- C1 Ca4 I2 Te1 [C2/m]: SevenNet-l3i5 (machine-learned potential) atomic volume 30.4 Å^3/atom